Calculated properties

ErPd5As (space group P4/mmm) by anisotropic Eliashberg theory in r2SCAN => Tc within anisotropic Migdal-Eliashberg theory at the r2SCAN level 0.0 K